Computed values

trigonal AlAsSiSe (P3m1, No. 156), +2% uniaxial strain along [11-20], other dimensions held
functional: r²SCAN+D3(BJ)
lowest optical phonon at the zone centre (negative if imaginary): 69.53 cm⁻¹

tetragonal TiSi₄C₅ (I-4, No. 82), +3.6% biaxial strain in the (001) plane
functional: GGA-PBEsol
lowest optical phonon at the zone centre (negative if imaginary): 283.3 cm⁻¹
mean electronic relative permittivity: 10.03
long-wavelength refractive index (mean over directions): 3.167
birefringence (extraordinary less ordinary index): -0.065

rhombohedral Ga₃InP₄ (R3m, No. 160)
functional: r²SCAN
lowest optical phonon at the zone centre (negative if imaginary): 54.38 cm⁻¹
mean lattice thermal conductivity at 300 K: 42.59 W/(m K)
lattice thermal conductivity across the c axis at 300 K: 46.91 W/(m K)
lattice thermal conductivity along the c axis at 300 K: 33.96 W/(m K)
mean lattice thermal conductivity at 300 K with a single isotope of each element: 44.57 W/(m K)

In4AlP4Sb (R3m), on the lattice of In4AlAs4Sb
functional: PET-OMat-S (machine-learned potential)
lowest optical phonon at the zone centre (negative if imaginary): 37.52 cm⁻¹

rhombohedral Ga₇NP₃As₃ (R3m, No. 160)
functional: PET-OMat-S (machine-learned potential)
lowest optical phonon at the zone centre (negative if imaginary): 37.13 cm⁻¹

V3WAl2C2 (P3m1)
functional: GGA-PBEsol
lowest optical phonon at the zone centre (negative if imaginary): 90.42 cm⁻¹
resistivity from phonons at 300 K (in the basal plane): 12.74 μΩ cm
electron-phonon coupling constant λ: 0.268
electrons' mean free path at 300 K: 7.924 nm

pyrite-type SnO₂ (Pa-3, No. 205), +1.5% shear strain between [110] and [001]
functional: rigid-ion Morse (force field)
lowest optical phonon at the zone centre (negative if imaginary): 125.6 cm⁻¹

WMoPt4 (P4/mmm)
functional: HSE
lowest optical phonon at the zone centre (negative if imaginary): 48.08 cm⁻¹